First-principles data

Formula & Symmetry & Theory & Lowest optical phonon frequency at Γ (imaginary shown as negative) [cm⁻¹] & Orientation-averaged phonon thermal conductivity at 300 K [W m⁻¹ K⁻¹] & in-plane (⊥ c) lattice thermal conductivity at 300 K [W m⁻¹ K⁻¹] & Lattice thermal conductivity in the c direction at 300 K [W m⁻¹ K⁻¹] & Lattice thermal conductivity (κ$_{xx}$ + κ$_{yy}$ + κ$_{zz}$)/3 at 300 K with one isotope per element [W m⁻¹ K⁻¹] \\
\hline
AlBN$_{2}$ & R3m & PBEsol & 301.0 & 31.27 & 27.09 & 39.64 & 31.65 \\